Calculated properties

Pca2_1 HfO2:(Al,Sc) with 6.25% Al and 6.25% Sc on the cation sublattice and 3.12% charge-compensating V_O on the O sublattice (unstressed, disorder represented by a single Hf28Al2Sc2O62 quasirandom cell) was studied in HSE06 (remark: not checked against measurements; the polar phase is strongly distorted), where its a equals 5.208 Å, its unit-cell parameter b equals 5.036 Å and its unit-cell parameter c equals 5.055 Å.

Within rev-vdW-DF2//r2SCAN+rVV10, the reaction H* + H* → H2(g) (recombinative desorption) at the two atoms of one dimer (Ge-H and Ge-H) on otherwise clean Ge(001)-2×1 with in-plane strain ε∥ = −1.5% (A = 2.48 nm² per surface cell) (remark: not checked against measurements; other bonds change too; the surface rearranged as it relaxed) is found to have a reaction energy to the separated products of 0.80 eV, a reaction energy ΔE before by-product desorption, products adsorbed of 0.74 eV and a ΔE_des of the gaseous product of 0.06 eV.

A Cl atom (bonded to Hf of the surface) of the adsorbed product of the step SiMe3Cl → SiMe3* + Cl* on bare monoclinic-phase HfO2 (-111) substrate (adsorbed at an areal density of 0.76/nm²) was studied in r2SCAN ΔSCF on r2SCAN+rVV10 geometries (remark: not checked against measurements; the product may have lower forms), where its Cl 2p3/2 XPS chemical shift from Cl bound to Si in gas-phase chlorotrimethylsilane (TMSCl) equals -2.59 eV, its initial-state part of the Cl 2p3/2 shift (relative to Cl bonded to Si in gaseous SiMe3Cl) equals -1.11 eV and its final-state (screening) part of the Cl 2p3/2 shift (relative to Cl bonded to Si in gaseous SiMe3Cl) equals -1.48 eV.

The reaction [C4H10O3P]* + Mo(PhEt)2 → [C4H10O3P]Mo(PhEt)* + PhEt (Mo(PhEt)2 = bis(ethylbenzene)molybdenum) at a full inhibitor layer of butylphosphonic acid (bound by BuPO3H2 + OH* → PC4H10O3* + H2O; 3.4 per nm²), less one molecule per cell, on amorphous SiO2 with 4.1 OH per nm² (1.45 nm² cell, gas at 10 Pa) was studied in transition-state theory on rev-vdW-DF2//r2SCAN+rVV10 (remark: not checked against measurements; no saddle was found; one patch of a glass that a learned potential made; the products lie above the transition state; the slab has a lower form; with estimated vibrations), where its log10 of the net turnover frequency in s⁻¹ at 150 °C, neglecting competing reactions equals -28.9, its log10 of the net turnover frequency in s⁻¹ at 250 °C, neglecting competing reactions equals -23.1 and its log10 of the net turnover frequency in s⁻¹ at 350 °C, neglecting competing reactions equals -19.2.

the VBr⁺ + O + 2e⁻ channel in electron ionization of gaseous VOBr was studied in B2GP-PLYP-D3(BJ)//ωB97X-D3(BJ) (remark: not checked against measurements), where its minimum energy thermochemically required for the reaction at 0 K equals 14.01 eV.

The reaction HfCp(OMe)3 → C8H13HfO3* + H* (by C-H scission; HfCp(OMe)3 = (cyclopentadienyl)trimethoxohafnium) at a full inhibitor layer of acetic acid (bound by AcOH → C2H3O2* + ½ H2; 7.6 per nm²), less one molecule per cell, on clean Ru(0001) (supercell area 1.57 nm², p_gas = 10 Pa) was studied in transition-state theory on r2SCAN+rVV10 (remark: not checked against measurements; assumes that the H is carried off; with estimated vibrations), where its log10 of the net turnover frequency in s⁻¹ at 150 °C, neglecting competing reactions equals -12.7, its log10 of the net turnover frequency in s⁻¹ at 250 °C, neglecting competing reactions equals -11.5 and its log10 of the net turnover frequency in s⁻¹ at 350 °C, neglecting competing reactions equals -10.6.

Within LDA, Ce-substituted Pca2₁ ZrO2, 6.25% of cation sites ((001) thin film under -1% biaxial strain, one quasirandom Zr30Ce2O64 supercell) (remark: not checked against measurements) is found to have an average low-frequency dielectric constant at constant strain of 25.3, an out-of-plane static dielectric constant at fixed strain of 27.6, a tr(ε_∞)/3 of 5.65, a static relative permittivity ε_r along the long axis a at constant strain of 21.6, a constant-strain static dielectric constant, b-axis component of 26.6 and a low-frequency dielectric constant along [001], the polar axis, at constant strain of 27.6.

H2SO4-promoted Si–N hydrolysis of the silicon nitride model cluster Si(NHSiH3)3-NH2 in water (3 more waters included explicitly, 1 mol dm⁻³ etchant with its components already associated, proceeds associatively, not by the lowest path found) was studied in PBE0-D3(BJ)/SMD//B3LYP-D4 (remark: this method missed its lab check; ωB97M-V's Si-N barriers are far below those from measured etch rates), where its ΔG‡ at 25 °C (maximum rise in G from the reactants or any prior minimum) equals 49.2 kJ/mol.

Within LAK on r2SCAN geometries, a Zn atom (bonded to 4 O; to 5 O without the defect; 2.50 Å from the defect) at an O vacancy holding two H (charge 0; as two H on metals; the missing O was bonded to 2 In, 1 Ga and 1 Zn; nearest metals In at 2.0 Å, Ga at 2.3 Å, In at 2.5 Å, Zn at 2.5 Å and Zn at 3.4 Å) in amorphous InGaZnO4 with a low mass density of 4.75 g cm⁻³ (remark: such values missed their lab check; a learned potential made the glass) is found to have an electric quadrupole interaction constant C_Q(⁶⁷Zn) of -44.5 MHz.

Within rev-vdW-DF2, the reaction Mo(PhMe)2(g) + 3 NH3(g) → Mo(s) + 11/2 C2H4(g) + 3 HCN(g) (remark: this method missed its lab check, putting depositions too far uphill) is found to have a reaction energy from total electronic energies of 7.46 eV, a ΔG at 200 °C with each gas at 1 bar of 3.04 eV, a ΔG at 300 °C with each gas at 1 bar of 2.22 eV and a ΔG at 400 °C with each gas at 1 bar of 1.42 eV.

Within r²SCAN, Cu substituting for Si at the Σ7 (321)[-111] symmetric tilt grain boundary in diamond-cubic Si (substituting on the most compressed Si site, charge 0, one solute atom per 1.66 nm²) (remark: not checked against measurements) is found to have an energy change on moving the solute from a substitutional site in bulk Si to the segregation site of -0.81 eV.

Within ωB97M-V/SMD//B3LYP-D4, the aqueous cleavage of the Si-O bond of Si(OH)2(O⁻)-OSiH3 (a cluster model of SiO2 in an alkali) by F⁻ (1 M etchant, 3 more waters treated explicitly, associative channel) (remark: this method missed its lab check; continuum solvation is poor at so high a charge) is found to have a Gibbs free energy of association of the separated reactants into the reactant complex at 25 °C of 14.2 kJ/mol, an activation free energy from the separated reactants to the first transition state (Si–F bond formation) at 25 °C of 57.1 kJ/mol, a ΔG(INT) vs. separated reactants (adduct, 25 °C) of 48.4 kJ/mol, a free energy of the second transition state (Si–O bond breaking) relative to the isolated reactants at 25 °C of 57.5 kJ/mol and a ΔG(separated reactants → product complex) at 25 °C of 25.8 kJ/mol.

Within r²SCAN, a recoiling Si atom in SiGe (F-43m) (bonded to 4 Ge, 144-atom cell at 0 K, kicked about 3° off [-1-1-1], 68° from pointing at a bonded neighbour, on a line that passes 2.1 Å from the Ge atom 4.1 Å ahead, one trajectory after a recoil of 9.95 eV) (remark: not checked against measurements) is found to have a total formation energy of the relaxed residual defects of 7.02 eV.

gaseous VOCl (name: chlorooxovanadium) was studied in ωB97X-D3(BJ), where its V partial atomic charge (Hirshfeld) equals 0.67 e, its O partial atomic charge (Hirshfeld) equals -0.37 e, its Cl partial atomic charge (Hirshfeld) equals -0.29 e, its Hirshfeld spin density on V equals 2.13, its Hirshfeld spin density on O equals -0.15 and its Hirshfeld spin density on Cl equals 0.02.

A Cl atom (in Cl3Si; bonded to Si) of reacted SiCl4 (split into Cl3Si (on Rh) and Cl (on Rh)) on clean Rh(111) (adsorbed at an areal density of 1.01/nm²) was studied in RPBE ΔSCF on r2SCAN+rVV10 geometries (remark: its lab check passed, but had no case like this; other products may be lower), where its Cl 2p3/2 binding energy (referenced to the Fermi level, calibrated to one measured line) equals 199.13 eV.

CH3CH(CH)NC(CH3)NCH(CH)CH3 adsorbed on Co(0001) was studied in r2SCAN+rVV10//rev-vdW-DF2 (remark: the same calculation in rev-vdW-DF2 missed its lab check; its magnetic state may differ from rev-vdW-DF2's), where its E_form (ref. CH4(g), NH3(g), H2(g)) equals 7.86 eV.